Compound	Symmetry	Functional	Remark	E<sub>form</sub> [eV per atom]	lab value
CrP (chromium phosphide)	Cmcm	r2SCAN+rVV10	-	-0.18	CrP (Pnma): formation enthalpy -106.7 kJ/mol (298 K)
Ti<sub>2</sub>WTaC<sub>4</sub>	Pmm2	DFT-HSE06	doubtful: it includes the strain energy of another functional's geometry	-0.17	-
SnNa<sub>2</sub>TeO<sub>6</sub>	R-3	DFT-r2SCAN	-	-1.63	-
A15 IrNb<sub>3</sub>	-	DFT-r2SCAN	-	-0.50	-
V<sub>2</sub>MoS<sub>4</sub>Se<sub>2</sub>	P-3m1	vdW-DF2	doubtful	-0.78	-
Ga<sub>3</sub>YN<sub>4</sub>	R3m	r2SCAN+D3(BJ)-ATM	-	-0.78	-
BaSr<sub>3</sub>S<sub>4</sub>	Pm-3m	DFT-PBEsol	-	-2.17	-
Al<sub>3</sub>RhCu<sub>2</sub>	Cmmm	DFT-PBEsol	-	-0.53	-
Zr<sub>2</sub>N	P4<sub>2</sub>/mnm	DFT (LDA)	doubtful: it includes the strain energy of another functional's geometry	-1.55	-
Fe<sub>7</sub>MnN<sub>2</sub>	I4/mmm	DFT (LDA)	doubtful: it includes the strain energy of another functional's geometry	-0.15	-
Ag<sub>2</sub>HOCl	P4mm	r2SCAN+D3(BJ)	-	-0.57	-
TaGaBa<sub>2</sub>O<sub>6</sub>	Fm-3m	MACE-MPA-0+D3(BJ) (machine-learned potential)	-	-2.96	-
LaZn3Al	I4mm	WC	-	-0.37	-
Tl<sub>2</sub>MgSr	Fm-3m	mBEEF	-	-0.38	-
In<sub>2</sub>GeTe<sub>4</sub>	C2/m	MACE-MPA-0 (machine-learned potential)	-	-0.21	-
AgCsF<sub>5</sub>	C2/m	MS1	doubtful: it includes the strain energy of another functional's geometry	-1.55	-
Ga<sub>2</sub>Au<sub>2</sub>Se<sub>3</sub>S	Pm	rVV10	-	-0.40	-
In<sub>3</sub>BNP<sub>3</sub>	Cm	DFT-PBEsol	-	0.05	-
SnLu<sub>2</sub>MgO<sub>6</sub>	R-3	SevenNet-0 (machine-learned potential)	-	-2.83	-
In4GaAsBi4	R3m	PET-OMat-S (machine-learned potential)	-	0.01	-
Ba<sub>3</sub>NF<sub>3</sub>	P2<sub>1</sub>/m	PBEsol+D3	-	-2.94	-
RhY<sub>2</sub>	Fm-3m	DFT-r2SCAN	doubtful: this method may have relaxed the cell to another structure than the given one	-0.61	-
Sn<sub>3</sub>Si<sub>4</sub>	R-3m	DFT-PBEsol	-	0.14	-
CuAgCaSi<sub>2</sub>	I-4m2	r2SCAN+SOC	-	-0.33	-